Compound & Space group & Method & Result \\
\hline
RuP2 & Pnnm & PET-MAD, harmonic (on a structure that the potential relaxed and DFT didn't) & lowest Γ-point optical phonon frequency from a machine-learned potential (negative if imaginary) 168 cm^-1; highest Γ-point phonon frequency without LO-TO splitting (machine-learning potential) 462 cm^-1; lowest cell-doubling zone-boundary phonon frequency (MLIP, imaginary modes shown as negative) 108 cm^-1; most negative phonon frequency (MLIP, 0 if no imaginary modes) 0 cm^-1; phonon ω$_{max}$ (MLIP) 462 cm^-1; mean phonon frequency ⟨ω⟩ (MLIP) 268 cm^-1 \\
orthorhombic H2 Li2 Pt1 & No. 71 & DFT (PBEsol) & room-temperature resistivity 6 μΩ-cm \\
tetragonal Cu1 Mg1 Te2 Tl1 & No. 119 & r2SCAN+rVV10 & total magnetic moment per atom 0.0 μB per atom \\
tetragonal Cd3 Na1 Sn1 & No. 139 & r2SCAN meta-GGA & ΔE$_{f}$ -0.1 eV atom⁻¹ \\